First-principles data

compound, space group, measured, theory, result
AgNiF4, P21/c, -, r²SCAN, current spin polarization along the optimal direction 0.0 %; maximum altermagnetic spin splitting 0.00 eV; average altermagnetic spin splitting 0.000 eV; altermagnetic (AM) stabilisation energy ΔE = min(E_non-AM) − min(EAM) -3.1 meV per magnetic atom
CuMnF₄, C2/m, -, r²SCAN+rVV10, ΔHf -2.4 eV per atom
Fe₃Al₃Cr₂O₁₂, R3̄, -, r²SCAN+U, bulk modulus B 234 GPa
KLiFe₂O₄, Pc, -, r²SCAN, ΔHf -1.8 eV per atom
Sr₂MnWO₆, P2₁/c, "Sr2MnWO6 (cubic, (NH4)3FeF6 type, Fm-3m): density = 6.59 g/cm³ (calculated from lattice constant)", r²SCAN, ρ_calc 6.58 g/cm³; energy relative to competing phases -39 meV atom⁻¹; cohesive energy of the solid 5.97 eV per atom
BaSrTiO4, P-1, BaSrTiO4 (phase not stated): formation enthalpy = -2276.1 kJ/mol, r²SCAN, ΔHf -3.3 eV per atom
YIrGa, Pnma, -, r²SCAN, shear modulus G 34 GPa; modulus of elasticity 95 GPa
iridium monoboride(101̄1) surface, P6₃/mmc, -, r²SCAN, surface energy σ 2.0 J m⁻²